DFT results

Task: estimate the PBEsol result for Ga substituting for Zn ($\mathrm{Ga_{Zn}}$) in ScPt$_{6}$Zn in P4/mmm, #123 (substituted fraction x = 1/4).
Answer: substitution energy E$_{sub}$ -0.52 eV

Task: estimate the r²SCAN result for lutetium substituting for barium in Ba2LaRuO6 in R-3, rhombohedral (site fraction 1/6) (remark: not the ground state; doubtful).
Answer: substitution energy E$_{sub}$ -0.77 eV

Task: estimate the PET-OMAD-S (machine-learned potential) result for Se substituting for S ($\mathrm{Se_{S}}$) in LiCNS in Pnma, #62 (substituted fraction x = 1/16).
Answer: substitution energy E$_{sub}$ 0.62 eV

Q: What does r²SCAN give for Ga substituting for Si ($\mathrm{Ga_{Si}}$) (site 1 of 2) in Nb$_{3}$WSi$_{2}$C$_{6}$ in P3m1, #156 (substituted fraction x = 1/6)?
A: The substitution energy E$_{sub}$ is 0.35 eV.

Q: What does r2SCAN+SOC give for W substituting for Ta in Ta2RuCo5 in Cmmm (1 in 8) (remark: doubtful: it includes the strain energy of another functional's geometry)?
A: The substitution energy E$_{sub}$ is 0.71 eV.

Task: estimate the PET-OMat-S (machine-learned potential) result for La substituting for Nb in beta-Nb2C in P-31m (1 in 18).
Answer: substitution energy E$_{sub}$ 2.99 eV

Task: estimate the HSE06 result for Hf substituting for Ti ($\mathrm{Hf_{Ti}}$) in ZrTiGe in I4/mmm, #139 (substituted fraction x = 1/10).
Answer: substitution energy E$_{sub}$ 0.36 eV

Task: estimate the HSE06 result for Zn substituting for Ga ($\mathrm{Zn_{Ga}}$) in ZrNbGa in I4/mmm, #139 (substituted fraction x = 1/10).
Answer: substitution energy E$_{sub}$ 1.30 eV

Q: What does GAM give for vanadium substituting for Cr in Cu$_{2}$CoCrO$_{4}$ in C2/m, #12 (substituted fraction x = 1/4) (remark: doubtful: it includes the strain energy of another functional's geometry)?
A: The substitution energy E$_{sub}$ is -0.23 eV.

Q: What does vdW-DF3-opt2 give for Se substituting for Te ($\mathrm{Se_{Te}}$) (next to 1 Cu and 2 Pd) in PdCuTe$_{4}$ in P2/m, #10 (substituted fraction x = 1/32) (remark: doubtful: it includes the strain energy of another functional's geometry)?
A: The substitution energy E$_{sub}$ is 0.17 eV.

Task: estimate the PET-OMat-S+D3(BJ) (machine-learned potential) result for Ge substituting for Al ($\mathrm{Ge_{Al}}$) in Ca$_{2}$Al$_{2}$Se$_{5}$ in P$\bar{3}$m1, #164 (substituted fraction x = 1/8).
Answer: substitution energy E$_{sub}$ 1.72 eV

Q: What does rev-vdW-DF2 give for Al substituting for Ga ($\mathrm{Al_{Ga}}$) in ZrCu$_{2}$Ga in Fm$\bar{3}$m, #225 (substituted fraction x = 1/8) (remark: doubtful: it includes the strain energy of another functional's geometry)?
A: The substitution energy E$_{sub}$ is -0.26 eV.

Task: estimate the r²SCAN result for Cd substituting for In ($\mathrm{Cd_{In}}$) (site 6 of 6) in In$_{3}$P$_{2}$Sb in Cm, #8 (substituted fraction x = 1/18) (remark: doubtful).
Answer: substitution energy E$_{sub}$ 0.60 eV

Q: What does PBEsol give for Cd substituting for Al ($\mathrm{Cd_{Al}}$) (site 1 of 2) in RuNiCu$_{2}$Al$_{4}$ in Amm2, #38 (substituted fraction x = 1/16)?
A: The substitution energy E$_{sub}$ is 1.37 eV.

Task: estimate the SCAN+rVV10 result for Sc substituting for Ti ($\mathrm{Sc_{Ti}}$) in ordered Hf$_{0.5}$Ti$_{0.5}$O$_{2}$ in Pnc2, #30 (substituted fraction x = 1/4) (remark: doubtful: it includes the strain energy of another functional's geometry).
Answer: substitution energy E$_{sub}$ 1.73 eV

Q: What does r²SCAN give for Hf substituting for Nb ($\mathrm{Hf_{Nb}}$) (4-fold site) in NaNb$_{3}$O$_{8}$ (sodium triniobate) in Pmmn, #59 (substituted fraction x = 1/12)?
A: The substitution energy E$_{sub}$ is 0.59 eV.

Q: What does MS0 give for Ca substituting for W (12-fold site) in W in Pm-3n (1 in 32) (remark: doubtful: it includes the strain energy of another functional's geometry)?
A: The substitution energy E$_{sub}$ is 5.38 eV.

Task: estimate the r2SCAN+rVV10 result for vanadium substituting for Ag (site 2 of 2) in Ag$_{3}$AsS$_{4}$ (silver tetrathioarsenate) in Pmn2$_{1}$, #31 (substituted fraction x = 1/12) (remark: doubtful: it includes the strain energy of another functional's geometry).
Answer: substitution energy E$_{sub}$ -1.59 eV

Q: What does BEEF-vdW give for Si substituting for O ($\mathrm{Si_{O}}$) (site 1 of 3) in gamma-trititanium pentaoxide (substituted fraction x = 1/20) (remark: doubtful: it includes the strain energy of another functional's geometry)?
A: The substitution energy E$_{sub}$ is 7.84 eV.

Q: What does LDA give for Cu substituting for Cd ($\mathrm{Cu_{Cd}}$) in ordered RbMg$_{0.5}$Cd$_{0.5}$F$_{3}$ in Fm$\bar{3}$m, #225 (substituted fraction x = 1/4) (remark: doubtful: it includes the strain energy of another functional's geometry)?
A: The substitution energy E$_{sub}$ is 1.98 eV.

Task: estimate the MS2 result for S substituting for N ($\mathrm{S_{N}}$) (next to 6 W) in W$_{2}$MoN$_{3}$ in P$\bar{6}$m2, #187 (substituted fraction x = 1/12) (remark: doubtful: it includes the strain energy of another functional's geometry).
Answer: substitution energy E$_{sub}$ 2.18 eV

Q: What does r²SCAN give for Au substituting for Pd ($\mathrm{Au_{Pd}}$) in La$_{2}$Ir$_{3}$PdAl$_{4}$ in P$\bar{4}$m2, #115 (substituted fraction x = 1/4)?
A: The substitution energy E$_{sub}$ is 0.68 eV.

Q: What does PET-OMat-S (machine-learned potential) give for Bi substituting for Mo ($\mathrm{Bi_{Mo}}$) in A15 Mo$_{3}$Al (substituted fraction x = 1/24)?
A: The substitution energy E$_{sub}$ is 3.38 eV.

Task: estimate the r2SCAN+SOC result for Ti substituting for Hf ($\mathrm{Ti_{Hf}}$) in Ca$_{3}$HfPd$_{4}$ in P4/mmm, #123 (substituted fraction x = 1/4).
Answer: substitution energy E$_{sub}$ 0.55 eV

Q: What does PET-MAD-S 1.6 (machine-learned potential) give for W substituting for Mo in Ti6MoFe in I4/mmm (1 in 4)?
A: The substitution energy E$_{sub}$ is 0.62 eV.

Task: estimate the AM05 result for Si substituting for Ag ($\mathrm{Si_{Ag}}$) in tetragonal silver indium diselenide (substituted fraction x = 1/10) (remark: doubtful: it includes the strain energy of another functional's geometry).
Answer: substitution energy E$_{sub}$ 2.10 eV

Q: What does HSE06 give for Se substituting for Te ($\mathrm{Se_{Te}}$) in Sc$_{7}$Te in Cmcm, #63 (substituted fraction x = 1/4) (remark: doubtful: it includes the strain energy of another functional's geometry)?
A: The substitution energy E$_{sub}$ is -0.69 eV.

Q: What does r2SCAN+rVV10 give for Ge substituting for Sn in Mo3SnS6Se2 in P3m1 (1 in 4)?
A: The substitution energy E$_{sub}$ is 0.20 eV.

Q: What does PBEsol give for Ge substituting for In ($\mathrm{Ge_{In}}$) (next to 2 As, 1 P and 1 Sb) in ordered InP$_{0.125}$As$_{0.75}$Sb$_{0.125}$ in Fmm2, #42 (substituted fraction x = 1/16) (remark: doubtful)?
A: The substitution energy E$_{sub}$ is 0.82 eV.

Task: estimate the PBEsol result for Ga substituting for Al ($\mathrm{Ga_{Al}}$) in Ag$_{2}$CuAl in P4mm, #99 (substituted fraction x = 1/8).
Answer: substitution energy E$_{sub}$ 0.31 eV

Q: What does r2SCAN+D3(BJ) give for Se substituting for S ($\mathrm{Se_{S}}$) (site 2 of 2) in Sc$_{2}$S$_{3}$ (scandium sesquisulfide) in Fddd, #70 (substituted fraction x = 1/24)?
A: The substitution energy E$_{sub}$ is 0.56 eV.

Q: What does SevenNet-l3i5 (machine-learned potential) give for Y substituting for Sr ($\mathrm{Y_{Sr}}$) in SrTi$_{4}$O$_{8}$ in R$\bar{3}$m, #166 (substituted fraction x = 1/4)?
A: The substitution energy E$_{sub}$ is -0.04 eV.